{"formula": "ZnFe3N", "sg": "No. 166", "xc": "r²SCAN", "elastic constant (C11) [GPa]": 296, "elastic constant (C12) [GPa]": 128, "elastic constant (C13) [GPa]": 107, "elastic constant (C33) [GPa]": 243, "elastic constant (C44) [GPa]": 70.2, "elastic constant (C14) [GPa]": 9.8}
{"formula": "In3Sr9N2", "sg": "No. 164", "xc": "r²SCAN", "elastic constant (C11) [GPa]": 62.8, "elastic constant (C12) [GPa]": 15.0, "elastic constant (C13) [GPa]": 10.7, "elastic constant (C33) [GPa]": 66.1, "elastic constant (C44) [GPa]": 20.3, "elastic constant (C14) [GPa]": -3.0}
{"formula": "HfAl2Ge", "sg": "I4/mmm", "xc": "r²SCAN", "elastic constant (C11) [GPa]": 210, "elastic constant (C12) [GPa]": 115, "elastic constant (C13) [GPa]": 52.8, "elastic constant (C33) [GPa]": 209, "elastic constant (C44) [GPa]": 61.9, "elastic constant (C66) [GPa]": 128}
{"formula": "Zn6HfSc2", "sg": "No. 191", "xc": "r²SCAN", "elastic constant (C11) [GPa]": 209, "elastic constant (C12) [GPa]": 49.2, "elastic constant (C13) [GPa]": 59.1, "elastic constant (C33) [GPa]": 136, "elastic constant (C44) [GPa]": 65.7}
{"formula": "NiLa2Ge3", "sg": "No. 191", "xc": "r²SCAN", "elastic constant (C11) [GPa]": 188, "elastic constant (C12) [GPa]": 56.2, "elastic constant (C13) [GPa]": 43.1, "elastic constant (C33) [GPa]": 136, "elastic constant (C44) [GPa]": 56.3}
{"formula": "Pr2(HPO3)3·H2O", "sg": "No. 14", "xc": "r²SCAN", "elastic constant (C46) [GPa]": -0.5}
{"formula": "BiHgN", "sg": "C2/m", "xc": "r²SCAN+rVV10", "elastic constant (C46) [GPa]": -2.4}
{"formula": "RbMg3CdSb3", "sg": "Pmm2", "xc": "r²SCAN+rVV10", "elastic constant (C11) [GPa]": 69.9, "elastic constant (C12) [GPa]": 9.7, "elastic constant (C13) [GPa]": 11.6, "elastic constant (C22) [GPa]": 64.0, "elastic constant (C23) [GPa]": 12.5, "elastic constant (C33) [GPa]": 38.2}
{"formula": "LaB2C", "sg": "No. 166", "xc": "r²SCAN", "elastic constant (C11) [GPa]": 327, "elastic constant (C12) [GPa]": 56.1, "elastic constant (C13) [GPa]": 67.5, "elastic constant (C33) [GPa]": 247, "elastic constant (C44) [GPa]": 79.6, "elastic constant (C14) [GPa]": 0.2}
{"formula": "Co2Ho3Ge4", "sg": "No. 12", "xc": "r²SCAN", "elastic constant (C44) [GPa]": 55.5, "elastic constant (C55) [GPa]": 53.7, "elastic constant (C66) [GPa]": 82.3, "elastic constant (C15) [GPa]": 8.0, "elastic constant (C25) [GPa]": 10.4, "elastic constant (C35) [GPa]": -17.8}
{"formula": "C8H12N2O2", "sg": "No. 14", "xc": "r²SCAN+rVV10", "elastic constant (C44) [GPa]": 19.0, "elastic constant (C55) [GPa]": 5.2, "elastic constant (C66) [GPa]": 5.9, "elastic constant (C15) [GPa]": 1.0, "elastic constant (C25) [GPa]": 2.3, "elastic constant (C35) [GPa]": 3.6}
{"formula": "AlGaSr", "sg": "No. 187", "xc": "r²SCAN", "elastic constant (C11) [GPa]": 111, "elastic constant (C12) [GPa]": 30.2, "elastic constant (C13) [GPa]": 17.4, "elastic constant (C33) [GPa]": 71.7, "elastic constant (C44) [GPa]": 28.0}